Sc$_2$Co$_2$Se$_5$ (C2/m) was studied in r²SCAN+rVV10, where its formation energy equals -1.1 eV per atom.
Within r2SCAN meta-GGA, CaSi$_3$S$_2$ (R$\bar{3}$m) is found to have a net magnetic moment of 0.0 μB per atom.
Within r2SCAN meta-GGA, Fe$_6$YCa$_2$As$_6$ (I4/mmm) is found to have a volume of 18 Å³ per atom.
GaPO$_4$ (Cmcm) was studied in r2SCAN meta-GGA, where its bulk modulus equals 75 GPa.
CrV$_3$Ba$_2$As$_4$ (P4$_2$/mcm) was studied in r2SCAN meta-GGA, where its calculated band gap equals 0.0 eV.
Within r²SCAN+rVV10, In$_2$FeSe$_3$S (P$\bar{1}$) is found to have a largest atomic moment of 2.87 μB, a magnetisation of 0.00 T, a size of the spin polarisation at Fermi level of 0.00 % and a lead of parallel spins over the best other order of -372 meV per magnetic atom.
Within r²SCAN+U+rVV10, Cr$_2$AuSbO$_4$ (P3) is found to have a largest atomic moment of 2.40 μB, a magnetisation of 0.00 T, a size of the spin polarisation at Fermi level of 0.00 % and a lead of parallel spins over the best other order of -54 meV per magnetic atom.
WVSi$_2$ (Pm) was studied in r2SCAN meta-GGA, where its formation energy equals -0.4 eV per atom.
Within r2SCAN meta-GGA, Sc$_2$PdO$_4$ (P2/c) is found to have a formation energy of -2.8 eV per atom.
Sc$_2$MgS$_4$ (C2/m) was studied in r2SCAN meta-GGA, where its density equals 3.01 g/cm³ and its cohesive energy equals 5.08 eV/atom.
ScLa$_2$Si (I4/mmm) was studied in r2SCAN meta-GGA (remark: the magnetic order is undecided), where its net magnetic moment equals 0.1 μB per atom.
Sn$_3$O$_2$ (P2) was studied in r²SCAN+rVV10, where its density equals 6.02 g/cm³, its energy above competing phases equals 40 meV/atom, its cohesive energy equals 4.35 eV/atom and its states at Fermi level equals 0.03 per eV per atom.
AlBN$_2$ (R$\bar{3}$m) was studied in r2SCAN meta-GGA, where its calculated least direct gap equals 4.85 eV.
NiAgLi$_4$O$_3$ (P4/mmm) was studied in r2SCAN meta-GGA (remark: the magnetic order is undecided), where its largest atomic moment equals 0.78 μB, its magnetisation equals 0.00 T, its size of the spin polarisation at Fermi level equals 0.00 % and its lead of parallel spins over the best other order equals -2 meV per magnetic atom.
Within r²SCAN+U, MnFe3Rh4O12 (P-6m2) is found to have a shear modulus of 81 GPa and a Young's modulus of 217 GPa.
Within r2SCAN meta-GGA, the (101) surface of CsHgBi (Cmcm) (remark: perhaps lowered by a distortion) is found to have a surface energy of 0.2 J/m².
ScKTeS (R3m) was studied in r²SCAN+rVV10, where its volume equals 27 Å³ per atom.
Fe$_3$NbScGe (P6$_3$mc) was studied in r2SCAN meta-GGA, where its density equals 7.33 g/cm³, its energy above competing phases equals 78 meV/atom, its cohesive energy equals 5.01 eV/atom and its states at Fermi level equals 0.70 per eV per atom.
SnIrNiMnV$_4$ (Pmm2) was studied in r2SCAN meta-GGA, where its formation energy equals -0.2 eV per atom.
Within r2SCAN meta-GGA, GaCuFe (Cmcm) is found to have a shear modulus of 49 GPa and a Young's modulus of 132 GPa.
K4GeO3(NH2)2 (P21/c) was studied in G0W0 with the Bethe-Salpeter equation (from r²SCAN), where its calculated optical gap by G0W0 and the Bethe-Salpeter equation equals 4.26 eV, its energy of the lowest direct exciton by G0W0 and the Bethe-Salpeter equation equals 4.27 eV and its calculated binding energy of the exciton that the optical gap counts equals 1.15 eV.
Within r²SCAN+rVV10, ZrPb$_2$O$_5$ (P2$_1$/c) is found to have a formation energy of -2.1 eV per atom.
Within r²SCAN+U, V$_2$LaKO$_6$ (C2) is found to have a volume of 11 Å³ per atom.
AlPO$_4$ (C2) was studied in r²SCAN+rVV10, where its bulk modulus equals 10 GPa. In the lab, AlPO4 (phase not stated) shows a bulk modulus of 36 GPa.
V$_6$FeMg$_7$O$_{14}$ (P$\bar{1}$) was studied in r²SCAN+U, where its density equals 4.63 g/cm³ and its energy above competing phases equals 49 meV/atom.
SnPtO$_4$ (I4$_1$md) (treated as non-magnetic) was studied in r²SCAN+rVV10, where its density equals 9.17 g/cm³ and its cohesive energy equals 4.79 eV/atom.
Within r²SCAN+rVV10, the (10-11) surface of Rb2HgP (R-3m) is found to have an ionization potential of 2.5 eV.
Within r²SCAN+rVV10, the (001) surface of LiMnAs (P4/nmm) (remark: may be polar) is found to have a surface energy of 1.5 J/m².
Within r²SCAN+U, Cu5FeRh6O13 (P3m1) is found to have a gain of a spin spiral over the lowest collinear order of 20.9 meV per magnetic atom, a period of the spin spiral of 5 Å, an angle from collinear of the spiral's nearest spins that turn of 60 ° and a twist of the spin spiral of 767 ° per nm.
Within r2SCAN meta-GGA, TaAuO$_4$ (Pmma) is found to have a formation energy of -1.8 eV per atom.
In3MoO6 (Ia-3) was studied in r²SCAN+U, where its bulk modulus equals 178 GPa.
Ga2CrO5 (C2/c) was studied in r²SCAN+U, where its calculated band gap equals 0.8 eV.